According to HLE16, CsRb3Ag2PAs (space group Pm) (remark: doubtful) has a direction-averaged hole mass m$_{h}$ (harmonic mean) of 3.223 mₑ.
According to DFT-LDA, the (10-10) surface of MgYAl (space group P-62m) (6.3 Å film) (remark: doubtful: it includes the strain energy of another functional's geometry) has a γ$_{surf}$ of 1.45 J m⁻².
At the DFT-LDA level, substitutional Ga on the B site (Ga$_{\mathrm{B}}$) in LaMn$_{2}$BSi$_{2}$ (space group P4/mmm) (1 out of 4) (remark: doubtful: the result may owe much to the strain of another method's geometry) shows a M$_{tot}$ per cell of 6.768 μB and a maximum site-projected spin moment of 1.378 μB.
According to HISS, the intermetallic ZrAuGa (010) surface (space group Pnma) (8.0 Å thick layer) has a WF of 4.24 eV.
At the DFT (PBEsol) level, the (001) surface of SnGe2Si2 (space group C2/m) (11.0 Å film, hydrogen-capped) shows a surface formation energy with respect to the bulk and H$_{2}$ molecules of 0.474 J m⁻².
According to r2SCAN meta-GGA, substitutional In on the Ga site (In$_{\mathrm{Ga}}$) in barium gold gallium germanide (BaAu$_{2}$GaGe) (space group I$\bar{4}$m2) (In doping level: 20%) has a length of lattice vector a of 4.650 Å, a lattice constant c of 10.88 Å, an average distance from the impurity site to the 4 nearest atoms of 2.767 Å and a relative change in volume per atom of 1.555 %.
At the SG4 level, Ta substituting for W in W2MoReS8 (space group Imm2) (1 in 4) (remark: doubtful: it includes the strain energy of another functional's geometry) shows a substitution energy E$_{sub}$ of -0.92 eV.
According to AM05, Co substituting for Fe (next to 4 Al, 6 Fe and 4 Si) in Fe3AlSi2 (space group P4/mmm) (1 in 12) has a mean density of states in a window of roughly ±0.4 eV centred on E$_{F}$ of 0.543 states/eV per atom.